DFT results

Calculations on MgGe64 (P-43m) (no spin) with DFT-r2SCAN yield an energy of formation of 0.04 eV/atom.
Calculations on half-Heusler MgAgSb with DFT-r2SCAN yield an energy of formation of -0.27 eV/atom.
With DFT-r2SCAN, we obtain for TcFe5Ga4 (Pmmm) an energy of formation of -0.04 eV/atom.
With DFT-r2SCAN, we obtain for Zr5N6 (P63/mcm) an energy of formation of -1.76 eV/atom.
Calculations on NdMn2 (Ama2) with DFT-r2SCAN yield an energy of formation of 0.00 eV/atom.
Calculations on PbCu16Hg7Ge8S32 (Cm) with r2SCANh yield an energy of formation of -0.42 eV/atom.
Calculations on Co2HfAl (Fm-3m) with DFT-r2SCAN yield an energy of formation of -0.55 eV/atom.
With DFT-r2SCAN, we obtain for CaRh6Si4 (P-6m2) an energy of formation of -0.96 eV/atom.
With DFT-r2SCAN, we obtain for Ag2CuPSe4 (I-4) an energy of formation of -0.17 eV/atom.
With DFT-r2SCAN, we obtain for AcMg6Zn4 (P-6m2) an energy of formation of -0.18 eV/atom.
With HSEsol, we obtain for IrZn15Sn16Sb32 (P-4) an energy of formation of -0.07 eV/atom.
Calculations on InSbSi2Te6 (R3) with r2SCAN+rVV10 yield an energy of formation of -0.22 eV/atom.